DFT results

We ran HSE06 on Cd3 Mg1 S1 Te3 (P3m1, no. 156) and found that its calculated min. direct gap is 1.630 eV and its harmonic mean of the directional hole effective masses is 0.314 m0.
We ran r²SCAN on MgZnCd5Te7 (Cm) (at 2 GPa) and found that its calculated min. direct gap is 1.578 eV.
We ran HSE06 on O8 P2 Sr1 Zr1 (C2/m, no. 12) and found that its calculated min. direct gap is 5.963 eV, its Voigt–Reuss–Hill shear modulus is 41.25 GPa, its VRH Young's modulus is 102.2 GPa, its Poisson's ratio ν_H in the Hill approximation is 0.238, its longitudinal wave velocity of the polycrystalline aggregate is 5.771 km/s and its polycrystalline shear wave velocity is 3.382 km/s.
When lithium iodide (P-3m1, no. 164) is calculated with DD-r²SCANH, the calculated min. direct gap is 6.695 eV. Experimentally, LiI (rock salt, Fm-3m) has a band gap of 6.1 eV (mostly low-temperature values).
When ordered Sr0.75Ca0.25H2 (I4/mmm, no. 139) is calculated with HSE12s, the calculated min. direct gap is 1.628 eV, the harmonic mean of the directional hole effective masses is 0.346 m0, the Voigt–Reuss–Hill shear modulus is 28.27 GPa, the VRH Young's modulus is 68.36 GPa, the elastic tensor component C11 is 80.68 GPa and the elastic tensor component C12 is 18.62 GPa.
We ran LDA on ordered Sc0.5Al0.5N (P4/mmm, no. 123) and found that its calculated min. direct gap is 0.587 eV.
We ran B3PW91 on Ag1 Cu2 P1 S4 (Pmn21, no. 31) ((001) plane strained biaxially by -1.6%) and found that its calculated min. direct gap is 3.017 eV.
We ran GW (G0W0 from PBEsol) on zinc-blende BeS (F-43m) (+2% biaxial strain in the (110) plane) and found that its calculated min. direct gap is 6.647 eV.